Simulation summary

Au2SrGeSe4 (I222) was studied in DFT-r2SCAN, where its net magnetization equals 0.0 μ_B/atom.
gold(III) phosphate (C2/c) was studied in DFT-r2SCAN, where its net magnetization equals 0.0 μ_B/atom.
Au6Li5Ge (Immm) was studied in DFT-r2SCAN, where its net magnetization equals 0.0 μ_B/atom.
Within HSE06+D3, stibioclaudetite (SbAsO3) is found to have a net magnetization of 0.0 μ_B/atom.